DFT results

| Crystal | Space group | Case | Theory | Remark | Result |
|---|---|---|---|---|---|
| tetragonal V<sub>3</sub>La<sub>2</sub>K<sub>2</sub>O<sub>10</sub> | I4/mmm, No. 139 | - | CHGNet 0.3.0 (machine-learned potential) | - | elastic modulus C<sub>44</sub> 17.87 GPa; Voigt-Reuss-Hill Poisson ratio ν<sub>VRH</sub> 0.325; polycrystalline P-wave velocity 4.671 km s⁻¹; transverse wave speed c<sub>T</sub> in a polycrystalline solid 2.376 km s⁻¹; Debye temperature Θ<sub>D</sub> from the average sound velocity 334.4 K |
| SrAl2HfO6 | R32 | - | PBE | doubtful | direction-averaged hole mass m<sub>h</sub> (harmonic mean) 1.984 m_0 |
| Na3Cu5O4 | Cm | -1.6% biaxial strain in the (001) plane | PBEsol | doubtful | average of the two in-plane principal stresses (tension taken as positive) -1.148 GPa |
| trigonal yttrium(III) iodide (YI<sub>3</sub>) | P-31m, No. 162 | on the lattice of BiI3 | PBE+D3(BJ) | - | lowest zone-centre optic mode frequency (negative when imaginary) 39.29 1/cm; average high-frequency dielectric constant 4.434; n<sub>avg</sub> (long-wavelength limit, mean over directions) 2.106; double refraction (n<sub>e</sub> − n<sub>o</sub>) -0.133 |
| orthorhombic titanium orthosilicate (TiSiO<sub>4</sub>) | Cmmm, No. 65 | +1% biaxial strain in the (001) plane | rigid-ion Morse (force field) | - | volume per atom 9.5 A^3/atom |
| Ge3SiC2 | P3m1 | at 0.5 GPa | GFN1-xTB (tight binding) | - | density of states within about 0.2 eV of the Fermi energy 0.321 states/eV per atom |
| trigonal W<sub>2</sub>SSe<sub>3</sub> | P-3m1, No. 164 | - | LDA | - | calculated energy gap 0.50 eV |
| rhombohedral rubidium hexafluoroantimonate (RbSbF<sub>6</sub>) | R-3, No. 148 | on the lattice of CsSbF6 | MS2 | - | calculated smallest direct gap 5.646 eV |
| tetragonal AlMnLa<sub>2</sub>O<sub>6</sub> | P4/mmm, No. 123 | - | PBE | - | a-axis length 3.866 Å; lattice parameter c 7.670 Å; theoretical density 6.603 g/cm3; average nearest-neighbour interatomic distance 2.073 Å; shortest Al–neighbor distance in the first coordination shell 1.876 Å; longest Al–neighbour distance in the first coordination sphere 1.933 Å |
| hexagonal diplatinum silicide (Pt<sub>2</sub>Si) | P6<sub>3</sub>/mmc, No. 194 | at 6 GPa | r²SCAN | - | density of states within about 0.2 eV of the Fermi energy 0.373 states/eV per atom |
| molybdenum(IV) sulfide (MoS<sub>2</sub>) | - | ultrathin sheet, +1.5% uniaxial strain along a shortest lattice vector | PET-OMat-S (machine-learned potential) | - | lowest zone-centre optic mode frequency (negative when imaginary) 271.2 1/cm |
| orthorhombic VTiSiGe | Pmm2, No. 25 | +3.6% biaxial strain in the (001) plane | PBE | - | volume per atom 15.3 A^3/atom |
| hexagonal Sr<sub>2</sub>CsAsCl<sub>2</sub> | P-6m2, No. 187 | +0.75% shear strain between [0001] and [1-100] | HSE06@PBE | - | calculated smallest direct gap 1.170 eV |
| Pd2AuIn | Fm-3m | at 10 GPa | PET-MAD-S 1.6 (machine-learned potential) | - | volume per atom 15.7 A^3/atom |
| SiGeO4 | Cmmm | - | HSE06 | - | calculated smallest direct gap 4.701 eV |
| hexagonal Nb<sub>2</sub>CSb | P6<sub>3</sub>/mmc, No. 194 | on the lattice of Nb2CAs | PBEsol | - | lowest zone-centre optic mode frequency (negative when imaginary) 125.1 1/cm |